Q: What does r²SCAN give for NiAgCuAl (space group Pmmm) (+1% biaxial strain in the (001) plane)?
A: The near-Fermi-level density of states (DOS, window half-width ≈ 0.2 eV) is 0.407 states/eV per atom, the mean magnitude of the group velocity on the Fermi surface is 6.148 10⁵ m/s, the ΔE vs. the undeformed cell is 1.674 meV per atom and the mean biaxial stress (tension positive) is 2.005 GPa.

Q: What does MACE-MPA-0 (machine-learned potential) give for Au$_{6}$CuAl$_{2}$ (space group C2/m, no. 12) ((001) in-plane biaxial strain of +3.6%)?
A: The cell volume per atom is 17 Å³ per atom.

Task: estimate the LDA result for In$_{2}$Ga$_{5}$PAs$_{6}$ (space group R3m, no. 160) (remark: doubtful: it includes the strain energy of another functional's geometry).
Answer: formation energy -0.3 eV per atom

Task: estimate the GGA-PBEsol result for Nb$_{5}$CoZn$_{4}$ (space group P4/mmm, no. 123).
Answer: cell volume per atom 15 Å³ per atom

Task: estimate the GGA-PBEsol result for Ta$_{7}$Si (space group I4/mmm, no. 139).
Answer: cell volume per atom 17 Å³ per atom

Task: estimate the GGA-PBEsol result for Cd3MgO (space group Pm-3m).
Answer: formation energy -0.1 eV per atom

Q: What does PBEsol+DMFT give for LuNiPb (space group P63mc)?
A: The largest long-lived d-shell local moment in the paramagnetic state is 0.135 μ_B, the maximum equal-time d-shell moment is 0.997 μ_B and the quasiparticle mass enhancement factor m*/m$_{b}$ is 1.293.

Task: estimate the GLLB-SC result for Mg$_{2}$SnS$_{4}$ (space group I$\bar{4}$2m, no. 121).
Answer: electron effective mass 0.46 m_e

Q: What does GGA-PBEsol give for Co2Ag3Cu3 (space group Amm2)?
A: The unit cell dimension a is 2.667 angstrom, the b lattice parameter is 11.79 angstrom, the c is 6.707 angstrom, the mass density is 9.957 g/cm3 and the nearest-neighbor distance averaged over all atoms is 2.530 angstrom.

Q: What does LDA give for Co$_{3}$Zn$_{2}$Sn (space group P$\bar{3}$m1, no. 164) (cell parameters taken from Co$_{3}$Zn$_{2}$Ge)?
A: The near-Fermi-level density of states (DOS, window half-width ≈ 0.2 eV) is 0.416 states/eV per atom.

Q: What does GGA-PBEsol give for Sc$_{3}$IrZn$_{2}$ (space group P4/mmm, no. 123)?
A: The theoretical band gap is 0.0 eV.

Q: What does GGA-PBEsol give for Cr$_{2}$BiTe$_{6}$ (space group P$\bar{3}$1m, no. 162) (spin-restricted)?
A: The unit cell dimension a is 6.966 angstrom, the c is 5.750 angstrom, the mass density is 7.410 g/cm3 and the nearest-neighbor distance averaged over all atoms is 2.671 angstrom.